Computed values

crystal & symmetry & method & imaginary part of the interband dielectric function at 0.5 eV & imaginary part of the interband dielectric function at 0.75 eV & imaginary part of the interband dielectric function at 1 eV & imaginary part of the interband dielectric function at 1.25 eV & imaginary part of the interband dielectric function at 1.5 eV & imaginary part of the interband dielectric function at 2 eV \\
\hline
SrRhAs & I41md & r2SCAN & 50 & 27 & 28 & 28 & 17 & 11 \\